First-principles data

At the r²SCAN+rVV10 with HSE06 band edges level, P63/mcm Zr5Si3(10-10) on Pmc21 InGaN2(010) [wurtzite (10-10)] (remark: this method failed a lab check: a barrier's change between two metals on one substrate) shows a Schottky barrier to the conduction band of -0.201 eV and a Schottky barrier to the valence band of 1.80 eV.